Relaxed structures from a DFT study of these cases:
- bulk wurtzite Ga0.67Sc0.33N; ordered alloy with zigzag chains of the rarer cation, stress-free
- bulk rock-salt TiC; stress-free
- a shorted capacitor of wurtzite Ga0.67Sc0.33N (0001) between Ti-ended TiC(111) electrodes; 8 cation planes thick, ordered alloy with zigzag chains of the rarer cation, rock-salt TiC strained to fit the film, single domain

They can include metastable forms, forms that only their symmetry keeps from distorting, and reference structures, such as a clean host or a free molecule. Many lattices were held, and may come from another functional. Learned potentials proposed many of the starting structures, and made any amorphous part.

A periodic stack of film and electrode (12 C, 16 Ga, 24 N, 8 Sc and 16 Ti atoms), relaxed in r2SCAN+rVV10 with its third lattice vector free:
76
Lattice="5.7246 0 0 -2.8623 4.9581 0 -0.7787 -1.56 30.461" pbc="T T T"
Ga -0.094 3.284 0.007
Sc 2.877 4.833 0.072
N 3.056 1.86 1.802
N 0.15 3.205 1.891
N -0.012 0.03 2.251
Sc 2.076 0.075 2.495
Ga -0.904 1.733 2.593
Ga 1.98 3.275 2.586
N -0.995 1.817 4.518
N 1.867 3.182 4.505
N 2.081 0.031 4.645
Sc 0.001 0.023 4.972
Ga 2.92 1.712 5.187
Ga 0.056 3.3 5.177
N -0.068 0.032 7.111
N 2.974 1.797 7.124
N 0.114 3.229 7.117
Sc 1.964 0.032 7.617
Ga -0.905 1.689 7.725
Ga 1.956 3.34 7.731
N 2.002 0.034 9.734
N -0.961 1.749 9.684
N 1.899 3.278 9.695
Ga 2.899 1.696 10.266
Ga 0.028 3.327 10.269
Sc 0.022 0.039 10.37
N 2.954 1.743 12.211
N 0.079 3.269 12.216
N 0.011 0.04 12.563
Ga 1.915 3.247 12.842
Ga -0.958 1.778 12.893
Sc 2.079 0.029 13.03
N 1.771 3.166 14.744
N -1.119 1.827 14.824
Sc -0.154 0.011 15.138
N 1.962 -0.014 15.204
Ga 0.038 3.187 15.638
Ga 2.819 1.784 15.677
Sc 2.005 -0.147 17.838
Ga -0.871 0.518 17.827
Ga 1.599 2.828 17.806
N 3.399 0.742 19.128
N 0.588 0.787 19.11
N -0.899 3.287 19.205
Ti 0.573 -0.883 20.382
Ti 3.384 -0.884 20.395
Ti -0.89 1.63 20.352
Ti 1.98 1.553 20.399
C -0.883 -0.058 21.607
C 1.976 -0.06 21.599
C -2.32 2.423 21.604
C 0.554 2.415 21.607
Ti 0.543 0.768 22.93
Ti 3.414 0.768 22.929
Ti -0.882 3.242 22.936
Ti 1.98 3.248 22.912
C 0.549 -0.888 24.193
C 3.412 -0.886 24.194
C -0.883 1.594 24.192
C 1.98 1.595 24.197
Ti -0.881 -0.062 25.461
Ti 1.983 -0.059 25.471
Ti -2.312 2.418 25.459
Ti 0.549 2.417 25.462
C 0.56 0.761 26.777
C 3.403 0.761 26.78
C 1.979 3.247 26.815
C -0.874 3.259 26.778
Ti -0.891 1.594 27.939
Ti 0.539 -0.885 27.984
Ti 3.442 -0.889 28.023
Ti 1.985 1.609 28.016
N -2.309 2.356 29.242
N -0.876 -0.02 29.332
N 0.559 2.449 29.354
Ga 1.848 -0.262 30.379
